DFT results

compound, symmetry, case, functional, remark, result
clean (0001) surface of ruthenium, -, "reaction MoCl5 → MoCl5* (between the inhibitors) at a full inhibitor layer of butanal (bound by butanal → C4H7O* + ½ H2; 3.8 per nm²), 1.57 nm² surface unit cell, gas-phase pressure of 10 Pa", transition-state theory on rev-vdW-DF2//r2SCAN+rVV10, "not checked against measurements; from a constrained structure, not a true saddle; the adsorbed precursor is ionized, so this holds only at about one per cell; the product can fall back, so it assumes a further step that takes 1 s; the top may be a constrained point on the way into the layer; with estimated vibrations", "log10(r_net / s⁻¹) per site at 250 °C, competing reactions neglected 0.2; log10(r_net / s⁻¹) per site at 400 °C, competing reactions neglected -3.0; log10(r_net / s⁻¹) per site at 550 °C, competing reactions neglected -5.0"
NiSi, "Pnma, no. 62", "MnP-type phase, cell edges b < a < c, stretched along [101] with zero transverse and shear stresses", DFT-r2SCAN, -, tensile modulus at low strain 190 GPa